## CaCd2O3 in Cmcm, No. 63
r2SCAN results
ΔEf: -1.9 eV/atom

## Li2Mg3Si2 in R3m, No. 160
Boltzmann equation in the hybrid HSE06 results
off-diagonal fraction κOD/κL at 300 K from phonon Boltzmann transport at the HSE06 level: 14.17 %
ratio of maximum to minimum directional lattice thermal conductivity at 300 K from the Boltzmann transport equation with HSE06: 1.09
lowest directional lattice thermal conductivity at 300 K from the Boltzmann transport equation with HSE06: 3.12 W/(m K)
average phonon linewidth as a percentage of frequency at 300 K from a BTE calculation at the HSE06 level: 3.31 %
Tr(κph)/3 at 300 K at the HSE06 level: 3.2 W/(m K)

## CrTiVS4 in Cm
r2SCAN results
shear elastic modulus: 56 GPa
modulus of elasticity: 136 GPa

## Y3InTe2 in Immm, No. 71
r2SCAN results
shear elastic modulus: 33 GPa
modulus of elasticity: 83 GPa

## CuGeAsTe in R3m, No. 160, temperature: 300
Boltzmann equation in PET-MAD, on a structure that the potential relaxed and DFT didn't results
remark: without scattering by electrons; metallic, and in good metals electrons carry most of the heat; the lattice part leaves out scattering by electrons, so may be too high
BTE-calculated LTC along the b axis at 300 K using a machine-learning force field (MLFF): 13.40 W/(m K)
lattice thermal conductivity κL in the c direction at 300 K from the phonon BTE with a machine learning interatomic potential: 11.65 W/(m K)

## half-Heusler ScPtSb in F-43m
HSE06 results
computed bandgap energy: 1.0 eV

## AgHg2GaS4 in I-42m
r2SCAN results
mean atomic volume: 24 Å3/atom

## Hf3AlO in Cmcm, No. 63, (1 3 0) surface plane
r2SCAN results
γ_surf: 1.7 J/m²

## Ga2Al4O9 in C2/m, No. 12
HSE06 results
magnetization M: 0.0 μ_B/atom

## MgHgSeS in P3m1, No. 156, temperature: 900, carriers: holes, doping: 19
AMSET, without screening, in r²SCAN with spin-orbit coupling results
μp at 900 K from AMSET: 2 cm2/V·s
AMSET thermopower at 900 K for 10¹⁹ cm⁻³ hole doping: 543 μV/K
p-type PF_max (AMSET, 900 K): 8.7 μW/(cm K²)

## Gd2W2O9 in P2_1/c, No. 14
r²SCAN+U, with HSE06's ε∞ results
static relative permittivity: 27

## Mg3TeO6 in R-3, No. 148, temperature: 300, grain: 20
Boltzmann equation in PET-OMat, on a structure that the potential relaxed and DFT didn't results
direction-averaged lattice thermal conductivity at 300 K from the phonon BTE with a machine-learning interatomic potential: 6.23 W/(m K)
lattice thermal conductivity along the most conductive direction at 300 K from the Boltzmann transport equation with a machine-learned potential: 6.23 W/(m K)
lattice thermal conductivity along the least conductive direction at 300 K (BTE, machine-learned potential): 6.22 W/(m K)
κL,max/κL,min at 300 K (MLIP, BTE): 1.00
average lattice thermal conductivity without isotope scattering at 300 K from the Boltzmann transport equation with a machine-learned interatomic potential: 6.29 W/(m K)
MLIP-BTE average phonon linewidth normalized by frequency at 300 K: 2.03 %